DFT results

Calculations on silicon at an interstitial site in ordered In<sub>0.25</sub>Al<sub>0.75</sub>P (P-43m) (alloy with ordered site occupancies) with HSE06 (remark: a lower state may be missing; the guest may have taken a host atom's site; the host's gap may be too narrow; this method missed its lab check) yield a charge-state transition level (4+/2+) referenced to the VBM of 0.63 eV, a charge-state transition level (4+/2+) under the CBM of 1.77 eV, a charge-state transition level (2+/0) referenced to the VBM of 1.25 eV and a charge-state transition level (2+/0) under the CBM of 1.16 eV.
With dielectric-dependent range-separated hybrid r2SCAN, we obtain for substitutional Ta at the W site in a freestanding 2H-WSe<sub>2</sub> monolayer under a tensile biaxial strain of 4% (remark: a charge is only barely stable; such values missed their lab check) a charge-state transition level (+/0) referenced to the VBM of 0.04 eV, a charge-state transition level (+/0) under the CBM of 1.92 eV and a vacuum-referenced (+1/0) charge transition level of -5.81 eV.
Calculations on fluorine substituting for oxygen in ordered Hf<sub>0.5</sub>Zr<sub>0.5</sub>O<sub>2</sub> (Pc) (O site, CN = 1 Hf + 2 Zr, ⟨d⟩ = 2.11 Å, M = 1 μB (q = 0) and 0 μB (q = -1)) with DD-r2SCAN yield a charge-state transition level (0/-) referenced to the VBM of 5.81 eV and a charge-state transition level (0/-) under the CBM of 0.52 eV.
With r2SCAN with HSE06 band edges + a hydrogenic model with r2SCAN's band mass, we obtain for sodium at an interstitial site in ordered Mg<sub>0.125</sub>Zn<sub>0.875</sub>Se (F-43m) (alloy with ordered site occupancies) (remark: a lower state may be missing; the host's gap may be too narrow) a charge-state transition level (+/0) referenced to the VBM of 2.47 eV and a charge-state transition level (+/0) under the CBM of 0.02 eV.
With HSE06, we obtain for copper substituting for cerium in cubic cerium(IV) oxide (remark: less sure for a partly filled d or f shell; r2SCAN misplaces the host's 4f levels; a charge may not be stable; a lower state may be missing; the host's gap may be too narrow; this method missed its lab check) a charge-state transition level (2-/3-) referenced to the VBM of 3.61 eV and a charge-state transition level (2-/3-) under the CBM of 0.01 eV.
With r²SCAN, we obtain for Zn on Si's site next to interstitial F in diamond cubic Si (Fd-3m) (net spin 1 μB at charge 0 and 0 μB at charge -1) (remark: this method missed its lab check) a charge-state transition level (0/-) referenced to the VBM of 0.25 eV and a charge-state transition level (0/-) under the CBM of 0.52 eV.
Calculations on an extra W atom in amorphous LaAlO3 (mean over cells' lowest sites) with r2SCAN+rVV10 on r2SCAN geometries (remark: not checked against measurements; a learned potential made the glass) yield a charge-state transition level (6+/5+) referenced to the VBM of 1.79 eV, a charge-state transition level (5+/4+) referenced to the VBM of 1.86 eV, a charge-state transition level (4+/3+) referenced to the VBM of 2.40 eV, a charge-state transition level (3+/2+) referenced to the VBM of 2.86 eV, a charge-state transition level (2+/+) referenced to the VBM of 3.17 eV and a charge-state transition level (+/0) referenced to the VBM of 3.26 eV.
Calculations on vanadium substituting for magnesium in rock-salt magnesia (most stable geometry for each charge state) with r²SCAN (remark: not checked against measurements) yield a charge-state transition level (+/0) referenced to the VBM of 2.99 eV, a shift per unit pressure of the (+1/0) defect level measured from the valence band edge, E<sub>T</sub> − E<sub>V</sub> of 8 meV/GPa and a ∂(E<sub>CBM</sub> − ε(+1/0))/∂P of 53 meV/GPa.